{"formula": "free-standing Hf0.5Zr0.5O2 slab (parent phase: tetragonal P42/nmc, orientation: (101), cation layers: 6)", "case": "indexed on a 3.6 × 3.6 × 5.2 Å cell, Hf and Zr in alternate planes, with 2 H2O taken up on each face, doped with 1 Ti for Hf per 45 Å² cell, dopants in the second cation layer at the face with the higher vacuum level before doping", "xc": "r²SCAN on r²SCAN+rVV10 geometries", "remark": "the same calculation in r2SCAN+rVV10 missed its lab check; the doped film is only metastable with the dopants in the middle", "ΔE_seg(Ti) referenced to the slab centre (favourable if < 0) [eV per Ti]": -0.184}
{"formula": "free-standing ZrO2 slab (parent phase: tetragonal P42/nmc, orientation: (101), cation layers: 6)", "case": "indexed on a 3.6 × 3.6 × 5.2 Å cell, with 2 H2O taken up on each face, doped with 1 Ti for Zr per 45 Å² cell, dopants in the second cation layer", "xc": "r²SCAN on r²SCAN+rVV10 geometries", "remark": "the same calculation in r2SCAN+rVV10 missed its lab check", "ΔE_seg(Ti) referenced to the slab centre (favourable if < 0) [eV per Ti]": -0.076}